{"formula": "In2Ga3Sb5", "sg": "I-4m2", "case": "+1.6% biaxial strain in the (001) plane", "xc": "DFT (PBEsol)", "average volume per atom [Å³ per atom]": 31.3}